With hybrid DFT (HSE06), we obtain for an interstitial manganese atom (Mn$_{\mathrm{i}}$) in 4H-silicon carbide (4H structure, net charge +1) an on-site force constant of Mn (softest direction) of 23.8 eV/Å², an on-site force constant of Mn (intermediate direction) of 32.2 eV/Å² and an on-site force constant of Mn (stiffest direction) of 32.2 eV/Å².

Calculations on manganese on the aluminum site (Mn$_{\mathrm{Al}}$) in α-alumina (q = -1, spin state 2S = 5) with DFT (PBEsol) yield an on-site force constant of Mn (softest direction) of 10.0 eV/Å², an on-site force constant of Mn (intermediate direction) of 17.0 eV/Å² and an on-site force constant of Mn (stiffest direction) of 17.0 eV/Å².

With DFT (r2SCAN), we obtain for Mn on Ga's site in zinc-blende GaAs (space group F-43m) (charge -1, 5 unpaired electrons) an on-site force constant of Mn (in any direction) of 8.2 eV/Å².

With hybrid DFT (HSE06), we obtain for Mn on Si's site in diamond cubic Si (space group Fd-3m) (neutral, 3 unpaired electrons) (remark: rough, as its electronic state depends on the k-points) an on-site force constant of Mn (softest direction) of 6.7 eV/Å², an on-site force constant of Mn (intermediate direction) of 6.8 eV/Å² and an on-site force constant of Mn (stiffest direction) of 10.8 eV/Å².